Compound, Symmetry, Theory, Result
NbC8, P6/mmm, r2SCAN, density ρ 3.72 g/cm³; ΔE vs. competing phases 471 meV per atom; cohesive energy (E_coh) 7.15 eV atom⁻¹; N(E_F) 0.19 per eV per atom
orthorhombic SnCdN2, -, r2SCAN+rVV10, density ρ 6.95 g/cm³; ΔE vs. competing phases 75 meV per atom; cohesive energy (E_coh) 3.52 eV atom⁻¹
Mo5Si2As, I4/mcm, r2SCAN, density ρ 8.71 g/cm³; ΔE vs. competing phases 155 meV per atom; cohesive energy (E_coh) 5.25 eV atom⁻¹; N(E_F) 0.77 per eV per atom
ScAsS, Pnma, r2SCAN, density ρ 4.26 g/cm³; ΔE vs. competing phases 111 meV per atom; cohesive energy (E_coh) 4.75 eV atom⁻¹